SiH2CH3 adsorbed on Si-terminated IrSi(011) (axes b < a < c) precovered with 5.1 F per nm², A = 1.57 nm² / rev-vdW-DF2 / shortest bond from adsorbate Si to surface Ir: 2.38 Å / shortest bond from adsorbate H to surface Ir: 1.69 Å / C-H bond length within the adsorbate: 1.10 Å / C-Si bond length within the adsorbate: 1.86 Å / longest Si-H bond length within the adsorbate: 1.83 Å
SiH3SiH2 adsorbed on Ir(211) precovered with 1.6 hfac per nm², 1.82 nm² cell, hfac: hexafluoroacetylacetonate / rev-vdW-DF2 (remark: a bond is so stretched that an adsorbate may be little more than its pieces) / shortest bond from adsorbate Si to surface Ir: 2.35 Å / shortest bond from adsorbate H to surface Ir: 1.64 Å / longest Si-H bond length within the adsorbate: 1.50 Å / Si-Si bond length within the adsorbate: 2.35 Å